First-principles data

1. Ba3Na3AsP2 in P-62m: r²SCAN+rVV10 shifted to the HSE06 gap computed energy difference ΔE (absorption onset minus band gap) 0.14 eV, energy at which direct absorption first reaches 10 per micrometre 2.38 eV, direct absorption coefficient at 589 nm 5.3 per μm, ideal solar cell efficiency for a 0.5 μm thick absorber with direct absorption only 26.6 %